{"compound": "OH-terminated α-cristobalite SiO2(101) with 4.9 single Si-OH groups per nm²", "system": "band of the bend of CH bonded to two C (mixed with the motion of the slab's own bonds; the 7th highest in wavenumber of 7 such; one mode per cell) at the reacting site after the step O-H* + SiPh(OMe)3 → O-SiPh(OMe)2* + MeOH, in-plane cell area of 1.6 nm²", "method": "r2SCAN+rVV10", "remark": "not checked against measurements; the product may have lower forms; less sure, as it couples to atoms that were held", "out-of-plane IR intensity per cell [km/mol]": 0.9}
{"compound": "otherwise H-covered Si(110)", "system": "band of the symmetric Si-H stretch of SiH3 bonded to Si (one mode per cell) at the reacting site before the step SiH3* → SiH* + H2(g) (at two bonded surface atoms (Si-SiH3 and Si-H)), 1.3 nm² cell", "method": "rev-vdW-DF2", "remark": "not checked against measurements", "out-of-plane IR intensity per cell [km/mol]": 28}
{"compound": "hydroxylated alpha-Al2O3 (0001) carrying 15.3 × 10¹⁴ bridging OH/cm²", "system": "band of the O-H stretch of weakly hydrogen-bonded OH bonded to two Al (one mode per cell) at the reacting site after the step O-H* + HfI4 → O-HfI3* + HI, in-plane cell area of 1.4 nm²", "method": "r2SCAN+rVV10", "remark": "not checked against measurements; the product may have lower forms", "out-of-plane IR intensity per cell [km/mol]": 44}
{"compound": "bare (0001)-oriented Ru", "system": "band of the in-plane vibration of H bonded to three Ru (the higher in wavenumber of 2 such; one mode per cell) at the reacting site before the step Et* + H* → C2H6 (earlier: C2H6 dissociates at a bond to H), in-plane cell area of 1.0 nm²", "method": "r2SCAN+rVV10", "remark": "not checked against measurements", "out-of-plane IR intensity per cell [km/mol]": 0.0}
{"compound": "β-Si3N4(0001) functionalized with NH2 at 6.0/nm² and NH at 6.0/nm²", "system": "band of the rock of NH2 bonded to Si (2 modes per cell) at the reacting site before the step N-H* + SiMe2(NMe2)2 → N-SiMe2(NMe2)* + HNMe2, in-plane cell area of 1.5 nm²", "method": "r2SCAN+rVV10", "remark": "not checked against measurements; less sure, as it couples to atoms that were held", "out-of-plane IR intensity per cell [km/mol]": 5.7}
{"compound": "AlN(10-10), with one NH2 on each top Al and one H on each top N", "system": "band of the bend of NH bonded to three Al (the 2nd highest in wavenumber of 3 such; one mode per cell) at the reacting site after the step N-H* + HfCl4 → N-HfCl3* + HCl, 0.9 nm² cell", "method": "r2SCAN+rVV10", "remark": "not checked against measurements; noisy force constants; the product may have lower forms", "out-of-plane IR intensity per cell [km/mol]": 3.6}
{"compound": "hydroxyl-terminated hexagonal La2O3(0001) with a surface OH density of 10.0 nm⁻²", "system": "band of the O-H stretch of OH bonded to two La (mixed with the O-H stretch of OH bonded to three La; one mode per cell), in-plane cell area of 1.2 nm²", "method": "rev-vdW-DF2", "remark": "not checked against measurements; one of several forms of this termination", "out-of-plane IR intensity per cell [km/mol]": 0.7}
{"compound": "hydroxylated (-111)-oriented monoclinic HfO2 surface with 2.3 × 10¹⁴ terminal and 2.3 × 10¹⁴ bridging OH per cm²", "system": "band of the antisymmetric N-C stretch of CH3 bonded to N (mixed with the rock of CH3 bonded to N; skeletal bend at Si bonded to two C, N and O; one mode per cell) at the reacting site after the step O-H* + SiMe2(NMe2)2 → O-SiMe2(NMe2)* + HNMe2, in-plane cell area of 1.3 nm²", "method": "PBEsol", "remark": "not checked against measurements; the product may have lower forms; rough, from few k-points", "integrated IR absorption intensity per cell, summed over both in-plane polarisations [km/mol]": 17}
{"compound": "GaN(0001) slab with its topmost Ga atoms present as 75% Ga–NH2 and 25% Ga–NH3", "system": "band of the scissor of NH2 bonded to Ga (mixed with the antisymmetric deformation of NH3 bonded to Ga; the 2nd highest in wavenumber of 4 such; 3 modes per cell), in-plane cell area of 1.0 nm²", "method": "PBEsol", "remark": "not checked against measurements; the slab has an unscreened polarization field; rough, from few k-points", "integrated IR absorption intensity per cell, summed over both in-plane polarisations [km/mol]": 36}
{"compound": "Si0.5Ge0.5(100)-(2×1) at 1 ML H coverage (one H on each dimer atom)", "system": "band of the symmetric C-H stretch of CH3 bonded to Si (3 modes per cell) at the reacting site after the step Si-H* + SiMe3(NMe2) → Si-SiMe3* + HNMe2, in-plane cell area of 1.2 nm²", "method": "r2SCAN+rVV10", "remark": "not checked against measurements; this method's intensities are noisy on Si and Ge, and weak ones by twofold or more; one random arrangement of the alloy; the product may have lower forms", "out-of-plane IR intensity per cell [km/mol]": 7.6}
{"compound": "(OH + H)/Ge(100)-(2×1) with one pair on every dimer and all pairs oriented alike along the row", "system": "band of the Ge-H stretch of GeH bonded to three Ge (one mode per cell) at the reacting site after the step O-H* + MoO2Cl2 → O-MoO2Cl* + HCl, in-plane cell area of 1.3 nm²", "method": "rev-vdW-DF2", "remark": "not checked against measurements; the product may have lower forms", "out-of-plane IR intensity per cell [km/mol]": 2.4}
{"compound": "bare (111)-oriented Cu", "system": "band of the symmetric Hf-Cl stretch of Cl bonded to Hf (one mode per cell) at the reacting site after the step HfCl4 → HfCl3* + Cl*, in-plane cell area of 0.9 nm²", "method": "r2SCAN+rVV10", "remark": "not checked against measurements; the product may have lower forms", "out-of-plane IR intensity per cell [km/mol]": 11}
{"compound": "hydroxylated rutile SnO2(110), with 4.7 terminal OH and 4.7 bridging OH per nm²", "system": "band of the torsion of OH bonded to Sn (3 modes per cell), in-plane cell area of 1.3 nm²", "method": "PBEsol", "remark": "not checked against measurements", "out-of-plane IR intensity per cell [km/mol]": 57}